First-principles data

We ran rev-vdW-DF2 on the reaction Sc(CH3NCH2)(N(CH3)2)* → Sc(N(CH3)2)* + CH3NCH2* on Sc/Si-terminated ScSi(010) (axes c < a < b) and found that its length of the breaking Sc-N bond in the transition state is 3.92 Å, its imaginary frequency of the transition state (magnitude, rigid slab) is 149 cm^-1, its Bader charge on the adsorbate in the transition state (net) is -0.97 e and its ZPE correction to the forward barrier is -0.02 eV.